Compound & Symmetry & Functional & Computed bandgap energy [eV] \\
\hline
Cd₄S₃Se & Pmm2, orthorhombic & HISS & 2.3 \\